Computed values

HfGe2TiO8 (C2/m), biaxially strained by -1% in the (010) plane by PET-OMat-S (machine-learned potential) → elastic strain energy 2.341 meV per atom, average in-plane normal stress (+ tensile, − compressive) -3.565 GPa
zinc-blende InAs (F-43m), +1.2% biaxial strain in the (111) plane by CHGNet 0.3.0 (machine-learned potential) → elastic strain energy 1.016 meV per atom, average in-plane normal stress (+ tensile, − compressive) 0.433 GPa
LaCuOSe (P4/nmm), +2% uniaxial strain parallel to [100] by DFT-PBEsol → elastic strain energy 2.894 meV per atom, uniaxial stress (+ tensile, − compressive) 2.704 GPa
CdHgBr4 (P-4m2), biaxially strained by -1% in the (001) plane by PBE+D3 → elastic strain energy 0.435 meV per atom, average in-plane normal stress (+ tensile, − compressive) -0.200 GPa
Mn2ZrTiO6 (R3), +3.6% biaxial strain parallel to (0001), zero out-of-plane strain by rigid-ion Morse (force field) (remark: not the ground state) → elastic strain energy 30.00 meV per atom, average in-plane normal stress (+ tensile, − compressive) 10.36 GPa
BaSrTi2O6 (Amm2), biaxially strained by -3% in the (001) plane by DFT-PBE → elastic strain energy 7.645 meV per atom, average in-plane normal stress (+ tensile, − compressive) -2.740 GPa
β-NaS (P6_3/mmc), -1% uniaxial strain parallel to [0001] by PBE+D4 → elastic strain energy 0.343 meV per atom, uniaxial stress (+ tensile, − compressive) -0.490 GPa
BaRhAgAs2 (I-4m2), +3% biaxial strain in the (001) plane by SevenNet-l3i5 (machine-learned potential) → elastic strain energy 5.152 meV per atom, average in-plane normal stress (+ tensile, − compressive) 1.264 GPa
SnPtTe4 (P2/m), -3% biaxial strain parallel to (010), zero out-of-plane strain by DFT (LDA) → elastic strain energy 24.30 meV per atom, average in-plane normal stress (+ tensile, − compressive) -5.396 GPa
MnSe (R-3m), biaxially strained by +1% in the (0001) plane by vdW-DF (remark: doubtful: it includes the strain energy of another functional's geometry) → elastic strain energy -5.220 meV per atom
RuNi3Si8 (Cmmm), biaxially strained by -0.5% in the (001) plane by MACE-MPA-0 (machine-learned potential) → elastic strain energy 0.383 meV per atom, average in-plane normal stress (+ tensile, − compressive) -0.890 GPa
InAlN2 (P3m1), -1.5% uniaxial strain along [0001] by DFT-PBEsol → elastic strain energy 2.630 meV per atom, uniaxial stress (+ tensile, − compressive) -4.160 GPa
ilmenite-type ZnSiO3, +1.5% uniaxial strain parallel to [1-100] by rigid-ion Morse (force field) → elastic strain energy 1.238 meV per atom, uniaxial stress (+ tensile, − compressive) 2.897 GPa
SnO, freestanding sheet, +2% equibiaxial in-plane strain by DFT-PBEsol → elastic strain energy 5.904 meV per atom, average in-plane stress (tensile positive) 1.411 N/m
HfZrGe2O8 (I-4), biaxially strained by +1% in the (100) plane by DFT-PBE → elastic strain energy 2.303 meV per atom, average in-plane normal stress (+ tensile, − compressive) 3.508 GPa
Ti7Nb2 (P-6m2), -1.6% uniaxial strain parallel to [0001] by PET-OMat-S (machine-learned potential) → elastic strain energy 2.831 meV per atom, uniaxial stress (+ tensile, − compressive) -3.133 GPa
Sc4InN5 (I4/mmm), uniaxial strain ∥ [110]: +3%, transverse dimensions constant by PET-OMat-S+D3(BJ) (machine-learned potential) → elastic strain energy 10.92 meV per atom, uniaxial stress (+ tensile, − compressive) 9.506 GPa
SnSiGe2 (P6_3mc), +1.6% biaxial strain parallel to (0001), zero out-of-plane strain by GFN1-xTB (tight binding) → elastic strain energy 5.704 meV per atom, average in-plane normal stress (+ tensile, − compressive) 2.143 GPa
rock-salt NaF (Fm-3m), +1% biaxial strain in the (111) plane by PET-OMat-S+D3(BJ) (machine-learned potential) → elastic strain energy 0.646 meV per atom, average in-plane normal stress (+ tensile, − compressive) 0.853 GPa
As2Se3, freestanding sheet, +1.6% uniaxial strain along the shortest lattice vector, other dimensions fixed by DFT-PBEsol → elastic strain energy 0.502 meV per atom, uniaxial stress (tension positive) 0.195 N/m
AuCl, freestanding sheet, +0.5% equibiaxial in-plane strain by PBE+D3 → elastic strain energy -0.040 meV per atom, average in-plane stress (tensile positive) 0.091 N/m
HgCd2S2Se (P3m1), biaxially strained by -0.8% in the (0001) plane by Stillinger-Weber (force field) → elastic strain energy 1.265 meV per atom, average in-plane normal stress (+ tensile, − compressive) -0.997 GPa
Al2NAs (Pmn2_1), -1% uniaxial strain parallel to [100] by PET-MAD-S 1.6 (machine-learned potential) → elastic strain energy 0.618 meV per atom, uniaxial stress (+ tensile, − compressive) -1.323 GPa
Cr3Hf2ZrN6 (Amm2), +1.5% shear strain between [010] and [100] by PET-OMat-S (machine-learned potential) → elastic strain energy 0.813 meV per atom, τ 1.645 GPa
Ni4As3Bi (Pmm2), -1.5% uniaxial strain parallel to [100] by MACE-MPA-0 (machine-learned potential) → elastic strain energy 1.357 meV per atom, uniaxial stress (+ tensile, − compressive) -1.807 GPa
tetragonal GeO2, biaxially strained by +2% in the (100) plane by MACE-MPA-0 (machine-learned potential) → elastic strain energy 9.043 meV per atom, average in-plane normal stress (+ tensile, − compressive) 7.385 GPa
InGaN2 (P3m1), -3% uniaxial strain parallel to [11-20] by GFN1-xTB (tight binding) → elastic strain energy 4.531 meV per atom, uniaxial stress (+ tensile, − compressive) -3.239 GPa
SrCaRu2O6 (I-42m), biaxially strained by -0.5% in the (001) plane by SevenNet-l3i5 (machine-learned potential) → elastic strain energy 0.389 meV per atom, average in-plane normal stress (+ tensile, − compressive) -1.014 GPa
Hg5Se2Te3 (C2), +3% biaxial strain in the (001) plane by DFT (LDA) → elastic strain energy 7.965 meV per atom, average in-plane normal stress (+ tensile, − compressive) 1.448 GPa
AuAg9InSn (P4mm), -1% uniaxial strain parallel to [001] by PET-OMAD-S (machine-learned potential) → elastic strain energy 0.333 meV per atom, uniaxial stress (+ tensile, − compressive) -0.600 GPa
Ti4ZnGeC2 (P-6m2), -1% biaxial strain in the (10-10) plane by PET-MAD-S 1.6 (machine-learned potential) → elastic strain energy 2.419 meV per atom, average in-plane normal stress (+ tensile, − compressive) -2.938 GPa
In2Ga3Sb5 (R3m), biaxially strained by +1% in the (0001) plane by SevenNet-l3i5 (machine-learned potential) → elastic strain energy 1.286 meV per atom, average in-plane normal stress (+ tensile, − compressive) 0.634 GPa